First-principles data

r²SCAN predicts that a Cd substitutional on Mg (Cd_Mg) in Zn7MgSe8 (space group No. 216) (chemically ordered alloy) has a Bader charge of the Cd atom in charge state 0 of 0.80 e.